Si: the Si(001) surface with 3 Cl, 1 P and 1 Si added, structure ba2dfd
functional: PBEsol
energy relative to the initial configuration: -2.02 eV

BN: monolayer hexagonal BN with 3 Si added, structure e5ae1c
functional: r2SCAN
energy relative to the initial configuration: -1.08 eV

HfO2: polar orthorhombic HfO2 with 1 H added, in charge state +1, structure 7dbc4e
functional: PBEsol
energy relative to the initial configuration: -0.55 eV

Al2O3: the α-Al2O3(0001) surface with 2 Al and 2 F added, and 1 O removed, structure eb58ce
functional: PBEsol
energy relative to the initial configuration: -0.20 eV

ZrO2: monoclinic ZrO2 with 2 Al and 1 Cl added, and 2 Zr removed, in charge state −1, structure 5378ed
functional: PBEsol
energy relative to the initial configuration: 0.12 eV

Ge: germanium with 2 C and 1 P added, and 4 Ge removed, in charge state +1, structure bd302f
functional: r2SCAN
energy relative to the initial configuration: -0.66 eV

GaN: GaN with 1 Mg, 2 O and 1 H added, and 1 N removed, in charge state −2, structure 6de7c2
functional: r2SCAN
energy relative to the initial configuration: -1.31 eV

MoTe2: monolayer MoTe2 with 1 N, 1 O and 1 H added, and 1 Mo removed, structure 5fe65c
functional: PBEsol
energy relative to the initial configuration: -2.65 eV

Ru: the Ru(0001) surface with 2 O and 1 H added, structure 1f3bbc
functional: r2SCAN
energy relative to the initial configuration: -0.43 eV

SiC: 4H-SiC with 3 O added and 1 C removed, in charge state +2, structure 8d5e4d
functional: PBEsol
energy relative to the initial configuration: -2.50 eV

TiN: the TiN(001) surface with 1 O, 1 Si, 2 Ti and 2 H added, and 1 N removed, structure 20088e
functional: PBEsol
energy relative to the initial configuration: -1.45 eV

AlN: AlN with 1 C and 2 O added, and 2 N removed, in charge state −2, structure 4df0c4
functional: PBEsol
energy relative to the initial configuration: -1.80 eV

MoS2: monolayer MoS2 with 1 C and 1 H added, and 3 S removed, structure 32b55a
functional: r2SCAN
energy relative to the initial configuration: -0.51 eV

MoSe2: monolayer MoSe2 with 1 F, 2 Mo, 1 O and 2 H added, structure bd03e0
functional: PBEsol
energy relative to the initial configuration: -0.61 eV